DFT-PBEsol gives Mo3Mn3IrPd intermetallic (Pm) an electronic density of states near the Fermi level (within about 0.2 eV) of 1.158 states/eV per atom.
DFT-r2SCAN predicts that NbTi3Si2Ge2 (Pmm2) (+1.6% biaxial strain in the (001) plane, other dimensions held) has an electronic density of states near the Fermi level (within about 0.2 eV) of 0.470 states/eV per atom, a strain energy of 8.393 meV per atom and a ⟨σ∥⟩ (tension positive) of 5.457 GPa.
DFT-r2SCAN predicts that LiTaRu2 (Fm-3m) has an electronic density of states near the Fermi level (within about 0.2 eV) of 0.769 states/eV per atom, a Fermi-surface average of vF of 4.253 10⁵ m/s, a Voigt–Reuss–Hill shear modulus of 69.46 GPa, a Hill Young's modulus EH of 186.8 GPa, an elastic modulus C11 of 305.7 GPa and an elastic modulus C12 of 147.9 GPa.
DFT (LDA) predicts that tantalum selenide (TaSe2) (P63/mmc) has an electronic density of states near the Fermi level (within about 0.2 eV) of 0.820 states/eV per atom.